## La6IO12 (#148)
r2SCAN results
E_f: -3.05 eV atom⁻¹

## GaCo2Sm6 (#71)
r2SCAN results
E_f: -0.18 eV atom⁻¹

## Ba4RhPt (C2/c)
r2SCAN+rVV10 results
E_f: -0.40 eV atom⁻¹

## Al2PtBa2 (#166)
r2SCAN results
E_f: -0.66 eV atom⁻¹

## SbAs (#160)
rev-vdW-DF2 results
E_f: -0.01 eV atom⁻¹

## Fe2VSn (Fm-3m)
r2SCAN0 results
E_f: 0.08 eV atom⁻¹

## monoclinic CuO (#15)
B3LYP results
E_f: -0.79 eV atom⁻¹
measured: formation enthalpy = -162 kJ/mol (single crystal, 298.15 K)

## IrNiSrBa (#160)
r2SCAN+rVV10 results
E_f: -0.16 eV atom⁻¹

## alpha-IrV
r2SCAN0 results
E_f: -0.89 eV atom⁻¹

## Ce2H4Se (R-3m)
r2SCAN results
E_f: -1.10 eV atom⁻¹

## Ga2CoLa2 (#2)
r2SCAN results
E_f: -0.44 eV atom⁻¹

## Cr3Ni4Rh4 (Immm)
r2SCAN results
E_f: -0.03 eV atom⁻¹

## RaFeCm2S5 (I4cm)
r2SCAN results
E_f: -1.92 eV atom⁻¹

## FeMg3Y4 (#123)
r2SCAN results
E_f: -0.02 eV atom⁻¹

## Ba3AgU2S9 (P3m1)
r2SCAN+rVV10 results
E_f: -1.74 eV atom⁻¹

## C12H14IN6O2S (#2)
r2SCAN+rVV10 results
E_f: -0.19 eV atom⁻¹